Relaxed structures from a DFT study of Al on Hf's site near the interface of amorphous HfO2 on amorphous Al2O3

They can include metastable forms and reference structures, such as a clean host or a free molecule. Learned potentials proposed many of the starting structures, and made any amorphous part.

A periodic cell (Al53Hf39O158, charge -1), relaxed in r2SCAN:
250
Lattice="11 0 0 0 11 0 0 0 23.3476" pbc="T T T"
Al 3.333 7.343 0.04
Al 1.474 2.125 0.095
Hf 10.993 6.563 0.211
Hf 4.801 2.325 0.45
O 2.311 0.604 0.519
O 9.795 3.02 0.604
O 3.761 5.654 0.589
O 6.958 7.241 0.618
Hf 1.359 9.822 0.563
Hf 8.273 1.822 0.813
Hf 4.591 10.093 1.055
O 1.64 7.816 1.177
Hf 8.005 8.904 1.154
O 9.814 7.982 1.26
O 4.411 7.959 1.407
O 8.55 10.927 1.461
O 7.455 5 1.576
O 1.032 2.311 1.833
O 5.101 3.793 1.93
Hf 5.407 5.911 1.867
O 4.484 1.132 2.014
O 10.232 5.455 1.989
O 6.283 9.81 2.011
Al 0.06 3.846 2.292
O 3.054 10.034 2.355
O 0.511 10.099 2.364
O 7.139 1.797 2.606
Hf 2.374 1.013 2.783
O 1.493 4.512 3.116
Hf 2.907 8.044 3.061
Hf 10.648 8.42 3.118
Hf 8.566 5.251 3.223
O 8.467 9.086 3.236
O 3.915 6.338 3.345
O 9.656 3.474 3.51
O 6.656 6.507 3.495
Hf 7.439 10.947 3.454
Hf 5.42 2.728 3.67
O 1.204 7.306 3.737
O 3.58 1.938 4.139
O 9.45 6.96 4.165
O 7.184 3.997 4.316
O 9.064 0.611 4.484
O 1.371 0.906 4.492
Hf 2.576 5.156 4.531
O 4.577 4.295 4.588
Hf 7.517 7.928 4.758
O 3.341 8.822 4.799
O 6.526 9.824 4.928
Hf 8.526 2.575 5.017
O 10.779 9.171 5.005
O 6.547 1.579 5.116
Hf 10.847 0.112 5.471
O 1.98 3.525 5.604
Hf 5.725 5.598 5.667
O 7.748 6.104 5.838
O 5.757 7.623 5.831
O 1.344 6.044 6.037
O 4.261 0.324 6.075
Hf 2.695 1.665 6.142
O 10.058 5.055 6.087
Hf 10.554 7.177 6.056
Hf 4.702 9.333 6.063
O 10.371 2.117 6.196
O 8.66 8.547 6.272
O 3.844 5.93 6.487
O 1.474 0.026 6.847
O 8.137 3.172 6.902
O 4.398 2.843 7
Hf 0.65 4.131 6.986
Hf 5.735 1.282 7.159
O 0.955 8.212 7.297
O 9.941 10.635 7.382
O 7.779 0.829 7.496
O 6.288 5.002 7.539
Hf 8.444 5.108 7.481
Hf 7.949 9.841 7.536
Hf 2.568 6.941 7.676
O 5.903 10.163 7.737
O 1.63 2.439 7.846
O 3.71 8.715 7.826
O 9.69 6.862 7.867
Hf 9.468 1.805 8.069
Hf 0.671 9.931 8.348
O 10.098 3.813 8.423
O 1.509 5.327 8.407
Hf 4.905 4.037 8.64
O 3.864 0.812 8.673
O 6.031 2.35 8.934
O 4.123 5.903 9.301
O 8.393 9.225 9.33
O 0.012 0.815 9.368
Hf 4.286 9.949 9.417
O 8.377 5.479 9.538
Hf 2.21 1.661 9.621
O 3.198 3.513 9.699
O 2.131 10.339 9.75
Hf 9.451 7.322 9.843
O 2.248 7.313 9.944
O 0.005 8.678 9.906
O 8.883 2.176 9.981
O 5.789 8.452 10.005
Hf 2.186 5.22 10.295
Hf 9.588 4.049 10.506
O 5.843 10.938 10.451
O 0.794 3.767 10.557
O 5.617 3.985 10.782
Hf 5.584 1.888 10.875
Hf 4.522 7.148 10.864
O 10.544 6.037 10.995
Hf 7.255 9.59 11.039
O 3.643 8.97 11.242
Hf 10.188 0.843 11.284
O 3.705 1.492 11.265
Hf 1.525 8.891 11.351
O 8.383 7.859 11.476
O 1.273 1.435 11.602
O 8.242 0.266 11.745
O 8.241 4.418 12.03
Al 6.513 4.758 12.037
O 3.212 5.936 12.01
O 6.137 6.497 12.01
O 10.158 2.696 12.116
O 10.966 10.101 12.092
Al 0.865 3.166 12.23
Al 2.727 1.196 12.74
O 6.449 2.052 12.695
Al 10.743 6.263 12.758
O 1.111 7.44 12.825
Al 7.486 7.322 12.957
O 6.842 9.085 12.981
O 0.641 4.766 13.096
O 2.111 10.434 13.207
Al 8.102 1.304 13.314
O 2.233 2.898 13.367
O 9.063 6.316 13.542
Al 2.731 6.59 13.624
O 4.22 0.627 13.676
O 9.805 0.709 13.671
O 6.568 4.585 13.827
Al 8.357 4.518 13.947
Al 0.318 10.643 13.861
O 3.519 8.179 13.993
Al 5.61 1.523 14.2
O 8.607 2.784 14.283
Al 3.553 9.995 14.267
O 7.009 0.449 14.519
O 4.357 5.86 14.483
Al 1.512 4.064 14.68
O 6.738 7.286 14.719
Al 6.817 9.686 14.656
O 0.848 1.171 14.882
Al 10.198 2.086 14.901
Al 4.88 7.525 15.017
Al 5.377 4.603 15.107
O 1.934 5.818 15.07
O 10.805 9.602 15.199
O 10.814 3.778 15.318
O 5.162 9.476 15.284
O 5.205 2.807 15.358
O 8.211 9.147 15.607
O 8.397 5.173 15.77
O 3.009 10.746 15.789
Al 8.182 7.269 15.876
O 2.381 3.164 15.993
Al 2.165 1.306 16.051
O 9.958 7.045 16.188
O 9.621 1.176 16.309
Al 9.308 10.379 16.345
Al 10.215 5.141 16.413
Al 0.034 8.421 16.495
O 4.297 7.356 16.683
Al 2.239 6.229 16.811
O 5.841 4.856 16.86
Al 4.304 10.284 17.014
Al 5.47 2.395 17.131
O 5.233 0.73 17.223
O 1.598 7.894 17.161
O 7.222 2.79 17.338
Al 7.628 4.581 17.297
O 0.695 5.457 17.326
O 7.322 7.158 17.465
Al 8.493 1.608 17.562
O 10.349 9.679 17.629
O 7.994 10.927 17.602
O 2.447 1.528 17.761
Al 2.52 3.366 17.789
Al 5.592 7.631 17.82
O 9.548 4.279 17.879
O 3.18 5.16 17.878
O 5.517 9.352 18.056
O 2.919 10.071 18.23
O 4.389 3.151 18.399
Al 4.895 4.964 18.437
Al 2.066 8.656 18.697
Al 6.909 10.194 18.739
O 1.145 3.525 18.948
Al 0.128 5.026 19.009
O 7.592 5.065 19.026
O 9.139 2.002 19.125
O 5.294 6.575 19.171
Al 7.989 6.888 19.224
Al 2.662 0.528 19.282
O 9.732 6.698 19.297
Al 10.678 10.351 19.257
O 7.679 8.779 19.509
O 0.831 0.621 19.604
Al 8.818 3.795 19.564
O 0.61 8.922 19.689
O 1.134 6.236 19.909
O 3.049 7.984 19.959
O 6.712 0.445 20.065
Al 0.96 2.316 20.241
O 5.358 4.428 20.247
O 2.726 2.046 20.304
Al 10.899 7.435 20.348
Al 3.953 3.258 20.436
O 9.372 10.703 20.355
Al 8.284 1.255 20.535
O 10.265 4.171 20.535
O 3.784 10.711 20.539
O 7.827 3.013 20.833
Al 2.668 6.405 20.777
Al 5.674 6.088 20.989
O 7.27 6.899 20.988
O 3.023 4.656 21.137
Al 3.984 8.961 21.148
Al 5.311 0.324 21.243
Al 7.227 8.638 21.213
O 5.684 9.407 21.426
O 5.057 2.268 21.457
Al 6.4 3.49 21.633
O 4.355 7.077 21.73
O 0.495 2.409 21.971
O 10.598 7.696 22.012
Al 9.46 10.487 22.102
O 8.563 0.994 22.3
Al 10.363 3.885 22.408
O 6.303 5.08 22.423
O 1.981 6.568 22.43
O 8.243 9.275 22.495
O 9.345 5.404 22.763
O 3.224 9.152 22.836
O 0.013 10.457 22.75
Al 2.566 4.792 22.913
O 5.258 0.39 23.034
O 6.715 2.721 23.287
O 2.995 3.079 23.282
O 0.811 4.589 23.329
Al 7.712 5.726 23.31

A periodic cell (Al53Hf39O158, charge -1), relaxed in r2SCAN:
250
Lattice="11 0 0 0 11 0 0 0 23.3476" pbc="T T T"
Al 1.401 2.176 0.11
Hf 10.953 6.553 0.236
O 2.222 0.64 0.536
Hf 4.764 2.322 0.457
O 9.708 2.957 0.458
O 3.845 5.632 0.574
O 6.818 7.207 0.626
Hf 1.284 9.842 0.585
Hf 8.22 1.783 0.772
Hf 4.53 10.11 1.1
Hf 7.902 8.874 1.174
O 9.616 7.845 1.283
O 1.264 7.879 1.408
O 4.329 7.964 1.444
O 8.463 10.88 1.444
O 7.46 5.005 1.59
O 0.995 2.378 1.863
Hf 5.422 5.883 1.928
O 4.427 1.11 2.006
O 5.101 3.772 1.955
O 10.279 5.402 2.017
O 6.194 9.79 2.105
O 2.931 10.028 2.343
O 0.35 10.182 2.326
Al 0.142 3.886 2.475
O 7.104 1.771 2.596
Hf 2.352 1.048 2.777
Hf 10.677 8.388 3.014
Hf 2.87 8.032 3.108
O 1.592 4.561 3.171
Hf 8.581 5.246 3.236
O 8.445 9.085 3.233
O 3.923 6.346 3.381
O 6.678 6.509 3.523
Hf 7.447 10.942 3.476
O 9.7 3.476 3.558
Hf 5.444 2.714 3.694
O 1.207 7.338 3.929
O 3.594 1.939 4.142
O 9.475 6.958 4.132
O 7.219 3.983 4.306
O 9.081 0.625 4.465
O 1.381 0.919 4.49
O 4.634 4.298 4.62
Hf 2.666 5.154 4.628
Hf 7.588 7.925 4.779
O 3.453 8.864 4.756
O 10.777 9.178 4.935
Hf 8.556 2.573 5.042
O 6.567 1.579 5.123
O 6.678 9.849 5.097
Hf 10.856 0.087 5.439
O 2.012 3.505 5.625
Hf 5.782 5.609 5.687
O 7.799 6.076 5.816
O 5.823 7.632 5.861
O 10.105 5.028 6.044
Hf 10.649 7.181 5.981
O 4.294 0.318 6.082
O 1.399 6.003 6.101
Hf 4.75 9.329 6.109
Hf 2.713 1.643 6.151
O 10.389 2.107 6.2
O 8.755 8.478 6.295
O 3.888 5.95 6.499
O 1.492 0.01 6.824
O 8.156 3.172 6.914
O 4.423 2.844 7.009
Hf 0.672 4.121 7.001
Hf 5.757 1.282 7.176
O 1.011 8.221 7.267
O 9.956 10.622 7.35
O 7.803 0.825 7.485
Hf 8.508 5.109 7.467
Hf 7.956 9.831 7.457
O 6.33 5.01 7.551
Hf 2.591 6.931 7.715
O 9.8 6.807 7.846
O 3.736 8.711 7.834
O 5.915 10.175 7.778
O 1.646 2.417 7.853
Hf 9.492 1.788 8.066
Hf 0.684 9.928 8.329
O 10.123 3.806 8.42
O 1.539 5.306 8.433
Hf 4.937 4.041 8.644
O 3.882 0.82 8.684
O 6.058 2.349 8.942
O 4.141 5.901 9.305
O 8.383 9.192 9.261
O 0.014 0.797 9.361
Hf 4.3 9.955 9.431
O 8.4 5.481 9.52
Hf 2.219 1.658 9.632
O 3.229 3.502 9.706
O 2.14 10.339 9.74
Hf 9.477 7.315 9.798
O 2.266 7.305 9.949
O 0.023 8.676 9.885
O 8.905 2.176 9.976
O 5.791 8.451 10.008
Hf 2.205 5.197 10.311
Hf 9.599 4.05 10.501
O 5.846 10.935 10.473
O 0.814 3.742 10.554
O 5.627 3.983 10.78
Hf 5.575 1.884 10.873
Hf 4.525 7.151 10.87
O 10.559 6.028 10.979
Hf 7.28 9.578 10.999
O 3.644 8.973 11.247
Hf 10.19 0.844 11.278
O 3.7 1.48 11.275
Hf 1.528 8.892 11.345
O 8.405 7.853 11.443
O 1.269 1.423 11.609
O 8.25 0.261 11.726
O 8.247 4.419 12.022
Al 6.519 4.759 12.031
O 3.223 5.931 12.015
O 6.148 6.497 12.001
O 10.161 2.697 12.118
O 10.962 10.092 12.082
Al 0.867 3.157 12.232
Al 2.72 1.187 12.748
O 6.445 2.041 12.688
Al 10.745 6.261 12.741
O 1.112 7.437 12.816
Al 7.503 7.325 12.929
O 6.866 9.082 12.952
O 0.648 4.767 13.086
O 2.105 10.422 13.204
Al 8.097 1.292 13.301
O 2.234 2.895 13.368
O 9.066 6.318 13.53
Al 2.723 6.584 13.623
O 4.209 0.622 13.685
O 9.8 0.7 13.662
O 6.567 4.579 13.818
Al 8.356 4.514 13.939
Al 0.311 10.634 13.852
O 3.512 8.17 13.987
Al 5.608 1.51 14.193
O 8.6 2.776 14.273
Al 3.547 9.984 14.264
O 7.006 0.436 14.506
O 4.35 5.85 14.475
Al 6.816 9.668 14.633
Al 1.507 4.062 14.676
O 6.736 7.293 14.699
O 0.843 1.168 14.866
Al 10.192 2.083 14.889
Al 4.877 7.516 15.003
Al 5.371 4.593 15.094
O 1.922 5.816 15.073
O 10.801 9.599 15.197
O 5.203 2.797 15.348
O 10.806 3.779 15.31
O 5.158 9.469 15.265
O 8.208 9.143 15.597
O 8.387 5.174 15.757
O 2.994 10.732 15.788
Al 8.177 7.265 15.859
Al 2.153 1.299 16.042
O 2.368 3.159 15.991
O 9.951 7.043 16.182
O 9.617 1.175 16.3
Al 9.298 10.378 16.336
Al 10.204 5.138 16.41
Al 0.023 8.42 16.495
O 4.287 7.349 16.668
O 5.831 4.859 16.845
Al 2.219 6.227 16.813
Al 4.289 10.273 17.007
Al 5.458 2.382 17.121
O 5.222 0.716 17.22
O 1.587 7.894 17.17
O 7.208 2.789 17.335
Al 7.615 4.583 17.287
O 0.672 5.467 17.342
Al 8.486 1.609 17.548
O 7.318 7.152 17.45
O 10.335 9.679 17.625
O 7.979 10.931 17.585
O 2.416 1.519 17.754
Al 2.501 3.359 17.788
Al 5.585 7.618 17.802
O 9.519 4.273 17.865
O 3.155 5.159 17.879
O 5.497 9.338 18.04
O 2.913 10.066 18.239
O 4.368 3.145 18.364
Al 4.87 4.952 18.413
Al 2.05 8.656 18.706
Al 6.878 10.201 18.711
O 1.119 3.531 18.949
Al 0.103 5.037 19.025
O 7.576 5.067 19.021
O 9.13 1.986 19.117
O 5.277 6.562 19.149
Al 7.986 6.894 19.206
Al 2.643 0.531 19.274
O 9.728 6.709 19.297
Al 10.657 10.349 19.256
Al 8.789 3.781 19.549
O 7.654 8.789 19.486
O 0.816 0.614 19.604
O 0.591 8.921 19.689
O 6.67 0.448 20.037
O 1.107 6.227 19.971
O 3.016 7.99 19.99
Al 0.942 2.31 20.231
O 5.33 4.409 20.221
O 2.71 2.061 20.281
Al 10.877 7.446 20.37
O 9.347 10.682 20.356
Al 8.253 1.23 20.515
Al 3.921 3.274 20.455
O 10.216 4.193 20.523
O 3.748 10.731 20.554
O 7.8 2.985 20.814
Al 2.638 6.42 20.824
Al 5.695 6.064 20.938
O 7.265 6.906 20.957
Al 3.95 8.999 21.144
Al 5.291 0.33 21.248
O 3.014 4.681 21.176
Al 7.192 8.639 21.187
O 5.656 9.422 21.407
O 5.02 2.268 21.471
Al 6.385 3.47 21.626
O 4.403 7.079 21.698
O 0.481 2.424 21.946
O 10.62 7.719 22.038
Al 9.396 10.445 22.107
O 8.439 0.918 22.278
Al 10.323 3.898 22.378
O 6.323 5.068 22.371
O 2.041 6.632 22.539
O 8.197 9.215 22.505
O 9.314 5.427 22.776
O 10.947 10.472 22.76
Al 2.561 4.811 22.95
O 3.208 9.125 22.862
O 5.215 0.375 23.048
O 6.668 2.723 23.287
O 2.959 3.094 23.318
O 0.789 4.615 23.263
Al 7.677 5.729 23.318
Al 3.547 7.31 23.303

A periodic cell (Al53Hf39O158, net moment 1 μB), relaxed in r2SCAN:
250
Lattice="11 0 0 0 11 0 0 0 23.3476" pbc="T T T"
Al 1.486 2.126 0.098
Hf 10.98 6.571 0.215
O 2.278 0.596 0.528
Hf 4.807 2.323 0.462
O 3.847 5.623 0.558
O 6.878 7.218 0.641
Hf 1.311 9.814 0.585
O 9.836 3.031 0.684
Hf 8.263 1.825 0.841
Hf 4.55 10.109 1.065
Hf 7.939 8.894 1.162
O 9.673 7.887 1.262
O 1.313 7.849 1.389
O 4.364 7.946 1.421
O 8.486 10.926 1.456
O 7.484 5.012 1.624
O 1.076 2.353 1.862
Hf 5.43 5.874 1.896
O 4.441 1.106 2.007
O 5.112 3.776 1.96
O 10.267 5.451 2.048
O 6.219 9.795 2.05
Al 10.898 3.75 2.199
O 2.974 10.001 2.333
O 0.401 10.125 2.352
O 7.094 1.786 2.604
Hf 2.364 0.993 2.786
Hf 10.715 8.315 3.02
O 1.304 4.548 3.135
Hf 2.903 8.009 3.058
O 8.441 9.082 3.222
Hf 8.542 5.245 3.316
O 3.882 6.284 3.316
O 9.577 3.425 3.483
O 6.62 6.498 3.541
Hf 7.418 10.936 3.461
Hf 5.411 2.727 3.712
O 1.278 7.17 3.854
O 3.567 1.934 4.136
O 9.461 6.969 4.138
O 7.149 3.988 4.356
O 9.051 0.587 4.482
O 1.356 0.903 4.488
O 4.55 4.303 4.62
Hf 2.603 5.256 4.665
O 3.414 8.814 4.744
Hf 7.539 7.944 4.761
O 10.835 9.115 4.928
Hf 8.512 2.538 5.046
O 6.568 9.828 4.994
O 6.537 1.562 5.121
Hf 10.84 0.05 5.438
O 1.96 3.542 5.53
Hf 5.75 5.609 5.647
O 7.781 6.077 5.783
O 5.81 7.63 5.896
O 10.042 5.016 6.038
Hf 10.55 7.184 6.031
O 4.247 0.313 6.076
Hf 2.682 1.652 6.128
O 1.306 6.016 6.114
Hf 4.707 9.32 6.088
O 10.353 2.094 6.184
O 8.711 8.528 6.259
O 3.783 6.013 6.365
O 1.465 0.009 6.823
O 8.118 3.157 6.918
O 4.396 2.845 7.007
Hf 0.628 4.113 6.981
Hf 5.715 1.269 7.185
O 0.949 8.217 7.292
O 9.936 10.617 7.355
O 7.772 0.812 7.487
O 6.271 5.018 7.513
Hf 8.449 5.093 7.466
Hf 7.934 9.826 7.503
Hf 2.529 6.952 7.711
O 1.642 2.435 7.812
O 9.706 6.827 7.849
O 3.697 8.711 7.827
O 5.891 10.159 7.751
Hf 9.463 1.784 8.064
Hf 0.664 9.942 8.35
O 10.094 3.805 8.406
O 1.526 5.285 8.408
O 3.868 0.809 8.669
Hf 4.926 4.025 8.663
O 6.041 2.336 8.947
O 4.129 5.899 9.276
O 8.38 9.21 9.296
O 0.01 0.813 9.352
Hf 4.283 9.943 9.428
O 8.371 5.468 9.52
Hf 2.213 1.664 9.619
O 3.208 3.505 9.691
O 2.129 10.343 9.746
Hf 9.449 7.312 9.826
O 2.222 7.295 9.912
O 10.995 8.68 9.897
O 8.887 2.169 9.973
O 5.789 8.45 10.001
Hf 2.183 5.205 10.297
O 0.797 3.749 10.545
Hf 9.582 4.043 10.504
O 5.835 10.93 10.463
O 5.617 3.98 10.784
Hf 5.586 1.875 10.89
Hf 4.536 7.132 10.854
O 10.54 6.027 10.981
Hf 7.262 9.586 11.028
O 3.63 8.943 11.226
Hf 10.187 0.842 11.284
O 3.701 1.486 11.258
Hf 1.514 8.886 11.349
O 8.386 7.851 11.458
O 1.273 1.429 11.594
O 8.241 0.267 11.738
O 8.241 4.415 12.026
Al 6.513 4.749 12.044
O 3.215 5.942 11.998
O 6.143 6.49 12.003
O 10.157 2.696 12.11
O 10.967 10.1 12.089
Al 0.865 3.16 12.227
Al 2.726 1.192 12.741
O 6.452 2.056 12.701
Al 10.741 6.259 12.747
O 1.108 7.437 12.809
Al 7.491 7.32 12.949
O 6.853 9.083 12.97
O 0.647 4.766 13.082
O 2.111 10.435 13.211
Al 8.105 1.303 13.316
O 2.233 2.896 13.363
O 9.064 6.315 13.535
Al 2.733 6.592 13.618
O 4.224 0.627 13.669
O 9.81 0.712 13.663
O 6.569 4.581 13.832
Al 0.32 10.646 13.865
Al 8.359 4.519 13.953
O 3.518 8.181 13.991
Al 5.612 1.52 14.205
O 8.611 2.785 14.282
Al 3.555 9.998 14.273
O 7.011 0.446 14.517
O 4.358 5.857 14.474
Al 6.819 9.68 14.649
Al 1.514 4.072 14.675
O 6.74 7.292 14.712
O 0.849 1.178 14.881
Al 10.202 2.092 14.901
Al 4.879 7.524 15.011
Al 5.372 4.597 15.108
O 1.932 5.827 15.066
O 10.805 9.61 15.206
O 10.815 3.79 15.316
O 5.163 9.477 15.283
O 5.207 2.797 15.371
O 8.211 9.152 15.61
O 8.399 5.178 15.773
O 3.021 10.765 15.796
Al 8.184 7.276 15.871
O 2.381 3.175 15.992
Al 2.162 1.319 16.054
O 9.958 7.053 16.188
O 9.623 1.185 16.309
Al 9.304 10.388 16.348
Al 10.22 5.152 16.415
Al 0.031 8.431 16.501
O 4.288 7.348 16.676
Al 2.247 6.246 16.807
O 5.836 4.861 16.86
Al 4.298 10.297 17.028
Al 5.473 2.395 17.148
O 1.598 7.909 17.171
O 5.247 0.727 17.278
Al 7.623 4.598 17.302
O 0.698 5.478 17.334
O 7.224 2.804 17.353
O 7.322 7.16 17.46
Al 8.5 1.622 17.563
O 10.344 9.689 17.637
O 7.992 10.944 17.602
O 2.434 1.543 17.767
Al 2.51 3.382 17.789
Al 5.589 7.628 17.809
O 9.553 4.297 17.89
O 3.172 5.171 17.884
O 5.5 9.346 18.058
O 2.913 10.089 18.248
O 4.379 3.158 18.404
Al 4.883 4.966 18.429
Al 2.057 8.674 18.705
Al 6.883 10.222 18.721
O 1.14 3.546 18.957
Al 0.123 5.046 19.011
O 7.594 5.081 19.036
O 9.146 2.009 19.131
O 5.297 6.574 19.162
Al 7.995 6.912 19.212
Al 2.644 0.553 19.288
O 9.736 6.714 19.299
Al 10.663 10.368 19.265
O 7.668 8.806 19.492
O 0.816 0.64 19.616
Al 8.816 3.803 19.565
O 0.603 8.941 19.7
O 1.118 6.24 19.959
O 3.03 7.997 19.981
O 6.705 0.459 20.075
Al 0.939 2.338 20.247
O 5.354 4.425 20.249
O 2.708 2.069 20.321
Al 3.942 3.274 20.447
Al 10.89 7.458 20.355
O 9.361 10.711 20.376
Al 8.284 1.263 20.54
O 10.261 4.172 20.55
O 3.766 10.742 20.557
O 7.825 3.017 20.835
Al 2.653 6.421 20.803
Al 5.72 6.081 20.952
O 7.29 6.926 20.978
Al 3.966 9.005 21.132
Al 5.306 0.342 21.25
O 3.017 4.68 21.163
Al 7.215 8.665 21.192
O 5.667 9.426 21.422
O 5.045 2.283 21.483
Al 6.401 3.493 21.635
O 4.412 7.08 21.694
O 0.485 2.417 21.994
O 10.613 7.71 22.026
Al 9.431 10.497 22.123
O 8.569 1.026 22.32
Al 10.37 3.892 22.407
O 6.339 5.085 22.407
O 2.043 6.627 22.519
O 8.211 9.282 22.504
O 9.339 5.387 22.804
O 10.982 10.467 22.773
Al 2.577 4.8 22.932
O 3.217 9.116 22.855
O 5.252 0.392 23.046
O 6.721 2.733 23.303
O 2.998 3.085 23.305
O 0.813 4.617 23.314
Al 7.708 5.731 23.341
Al 3.552 7.303 23.286
